Computed values

* amorphous Ga-Zn oxide (Ga:Zn = 2:1), O atom (bonded to 2 Ga and 1 Zn; 3.67 Å from the defect) at an O vacancy (charge +2; the missing O was bonded to 2 Ga and 1 Zn; nearest metals Zn at 2.2 Å, Ga at 2.9 Å, Ga at 3.4 Å, Ga at 3.4 Å and Zn at 3.4 Å): DFT (r2SCAN) (remark: not checked against measurements; a learned potential made the glass; includes a lasting rearrangement of the glass; without the cell's charged background, about 0.2 eV higher per unit of positive charge; with the core hole its sign may differ) O 1s binding energy shift without final-state effects, relative to the O average in the defect-free film -0.49 eV, O 1s binding energy shift without final-state effects, relative to the same atom in the absence of the defect -0.19 eV
* amorphous Ga-Zn oxide (Ga:Zn = 5:1), O atom (bonded to 2 Ga and 1 Zn; 2.92 Å from the defect) at an O vacancy holding one H (charge -1; as H on metal; the missing O was bonded to 3 Ga; nearest metals Ga at 1.9 Å, Ga at 2.0 Å, Ga at 2.5 Å, Ga at 2.9 Å and Zn at 3.0 Å): DFT (r2SCAN) (remark: not checked against measurements; a learned potential made the glass; metals trap two of the electrons; includes a lasting rearrangement of the glass; without the cell's charged background, about 0.2 eV higher per unit of positive charge; with the core hole its sign may differ) O 1s binding energy shift without final-state effects, relative to the O average in the defect-free film -0.76 eV, O 1s binding energy shift without final-state effects, relative to the same atom in the absence of the defect -0.12 eV
* amorphous oxide of Ga and Zn in the atomic ratio 1:2, O atom (bonded to 1 Ga and 3 Zn; 3.34 Å from the defect) at an O vacancy holding two H (charge 0; as two H on metals; the missing O was bonded to 4 Zn; nearest metals Zn at 1.6 Å, Zn at 1.8 Å, Zn at 2.3 Å, Zn at 2.6 Å and Zn at 3.4 Å): DFT (r2SCAN) (remark: not checked against measurements; a learned potential made the glass; with the core hole its sign may differ) O 1s binding energy shift without final-state effects, relative to the O average in the defect-free film 0.04 eV, O 1s binding energy shift without final-state effects, relative to the same atom in the absence of the defect -0.06 eV
* amorphous In-Zn oxide (In:Zn = 1:1), O atom (bonded to 1 In and 2 Zn; 2.72 Å from the defect) at interstitial H (charge -1; as H on metal; nearest metals Zn at 1.6 Å, Zn at 1.7 Å, In at 3.3 Å, Zn at 3.5 Å and In at 3.6 Å): DFT (r2SCAN) (remark: not checked against measurements; a learned potential made the glass; usually not the lowest form at this charge; without the cell's charged background, about 0.2 eV higher per unit of positive charge; with the core hole its sign may differ) O 1s binding energy shift without final-state effects, relative to the O average in the defect-free film -0.58 eV, O 1s binding energy shift without final-state effects, relative to the same atom in the absence of the defect -0.27 eV